crystal  space group  case  method  remark  result  experimental value
Hf2NbBi intermetallic  P4/mmm, No. 123  in the Hf2NbSb lattice  rVV10  -  calculated bandgap 0.00 eV  -
Al4NP3  Amm2, No. 38  (001) plane strained biaxially by +1.5%  PBE0  doubtful  calculated minimum direct band gap 0.891 eV  -
ordered Ga0.75Al0.25P0.5Sb0.5  P3m1, No. 156  uniaxial strain ε = +1% along [11-20]  r2SCAN  -  average transverse strain -0.218 %  -
Ca2Ag3  Immm  on the lattice of Ca2Pd3  HSE12s  -  calculated bandgap 0.00 eV  -
manganese zinc silicide (MnZnSi)  P4/nmm, No. 129  -  SevenNet-0 (machine-learned potential)  not the ground state  Hill-averaged shear modulus GH 19.76 GPa; aggregate Young's modulus Y (VRH) 55.46 GPa; C11 117.9 GPa; C12 60.07 GPa; C13 91.86 GPa; C33 203.9 GPa  -
sodium lithium titanium fluoride (NaLiTiF6)  P312, No. 149  -  mBEEF  -  formation energy referenced to the P-31m phases of Li2TiF6 and Na2TiF6 15.62 meV/atom  -
Zn4Hg2S3Se3  P3m1, No. 156  uniaxial strain ε = -1% along [0001]  PBEsol  -  atomic volume 22.6 A^3/atom  -
Mg2ZrRh4In  P4/mmm  -  PBEsol  -  intrinsic resistivity at 300 K 7.0 μΩ·cm  -
BaIrTe  P-6m2  -  optB86b-vdW  doubtful  Fermi velocity averaged over the Fermi surface 3.416 10⁵ m/s  -
yttrium indium scandium nitride (YIn2ScN4)  Pm, No. 6  -  PET-OMAD-S (machine-learned potential)  -  bulk elastic modulus 126 GPa  -
IrPtNiAl3  P4mm  -  LDA  doubtful: it includes the strain energy of another functional's geometry  E_f -0.84 eV atom⁻¹  -
niobium tungsten boride (NbWB)  Cmcm, No. 63  -  TM  -  N(E) within ~0.2 eV of EF 0.315 states/eV per atom  -
K2NiF4-type Rb2MgF4  I4/mmm  +2% uniaxial strain along [100]  PBEsol  -  calculated bandgap 6.36 eV  -
ordered Na0.5Li0.5BeAs  P-3m1, No. 164  -  PBEsol  -  Debye temperature from elastic constants 429.7 K  -
scandium tin oxide (Sc4SnO8)  C2/m, No. 12  -  r2SCAN  -  atomic volume 12.7 A^3/atom  -
SnNbS2Se2  P-6m2, No. 187  under 2 GPa  LDA  -  N(E) within ~0.2 eV of EF 0.545 states/eV per atom  -
ordered ZrTa2.5Nb0.5O6  P1, No. 1  -  PBEsol  -  longitudinal sound speed in the polycrystalline material 5.300 km s⁻¹; transverse elastic wave velocity in the polycrystal 2.794 km s⁻¹; Debye temperature from elastic constants 387.8 K  -
manganese tungsten silicide (MnW5Si2)  P-4m2, No. 115  -  PBEsol  -  longitudinal sound speed in the polycrystalline material 5.615 km s⁻¹; transverse elastic wave velocity in the polycrystal 3.045 km s⁻¹; Debye temperature from elastic constants 418.7 K  -
K2LaTlI6  R3  -  MVS  -  mh* (harmonic average over directions) 1.492 m₀  -
YScTa  I4mm  -  r2SCAN  -  N(E) within ~0.2 eV of EF 1.057 states/eV per atom; Fermi velocity averaged over the Fermi surface 2.708 10⁵ m/s; orientationally averaged unscreened plasma frequency 3.250 eV; Drude plasma frequency for light polarized in the basal plane 3.396 eV; c-axis Drude plasma frequency 2.937 eV; direction-averaged resistivity scaling figure of merit (ρ0λ) 16.10 10⁻¹⁶ Ω m²  -
hafnium zirconium titanium nitride (Hf2ZrTi3N6)  C2/m, No. 12  -  HSEsol+SOC  -  atomic volume 10.3 A^3/atom  -
potassium tantalum oxide (K7TaO6)  R3, No. 146  -  HSE06  -  calculated minimum direct band gap 3.600 eV  -
lanthanum bismuth arsenide (La3BiAs2)  Immm, No. 71  -  PET-OMAD-S (machine-learned potential)  -  E_f -1.19 eV atom⁻¹  -
calcium magnesium selenide (Ca3MgSe4)  Pm-3m, No. 221  -  PBEsol  -  signed birefringence (nε − nω) 0.000  -
ordered AlP0.25As0.75  Amm2, No. 38  -  r2SCAN  -  lowest q = 0 optical phonon frequency ν_opt (minus sign if imaginary) 80.13 cm-1; orientation-averaged phonon thermal conductivity at 300 K 59.46 W/m-K; directionally averaged lattice thermal conductivity at 300 K without isotope scattering 59.46 W/m-K  -
ordered CdSe0.5Te0.5  P4/mmm, No. 123  -  vdW-DF2  -  atomic volume 28.7 A^3/atom  -
potassium sodium cadmium oxide (KNaCdO2)  C2/m, No. 12  -  MACE-MPA-0 (machine-learned potential)  -  bulk elastic modulus 36 GPa  -
silver indium gallium oxide (Ag3In2GaO6)  C2/m, No. 12  -  r2SCAN  -  Hill-averaged shear modulus GH 36.47 GPa; aggregate Young's modulus Y (VRH) 100.4 GPa; highest Γ-point phonon frequency of the simulation cell 629.4 cm-1; formation energy referenced to the R-3m phases of AgInO2 and AgGaO2 13.43 meV/atom; Poisson's ratio (Voigt–Reuss–Hill average) 0.377; longitudinal sound speed in the polycrystalline material 5.062 km s⁻¹  -
IrPt3Rh4 intermetallic  R-3m, No. 166  under 4.5 GPa  PET-OMat-S (machine-learned potential)  -  atomic volume 14.4 A^3/atom  -
β-gallium(II) sulfide  -  uniaxial strain ε = +2.25% along [0001]  r2SCAN+D3(BJ)  -  unit-cell edge length a 3.573 Å; lattice parameter c 15.84 Å; density 3.862 g/cm3; nearest-neighbor distance averaged over all atoms 2.327 Å; smallest first-neighbour distance of gallium 2.327 Å; longest Ga–X distance (X = first-shell neighbor) 2.439 Å  unstrained GaS (GaS type, P63/mmc): a = 3.585 Å; unstrained GaS (hexagonal, P63/mmc): density 3.75 g/cm³
Hf2TiSe3S3  P1  -  r2SCAN+D3(BJ)  -  unit-cell edge length a 6.264 Å; lattice constant b 6.272 Å; lattice parameter c 7.001 Å; density 5.971 g/cm3; nearest-neighbor distance averaged over all atoms 2.507 Å; smallest first-neighbour distance of selenium 2.573 Å  -
Cd3Mg3Se5Te  P3m1, No. 156  -  HSE06  -  E_f -1.05 eV atom⁻¹  -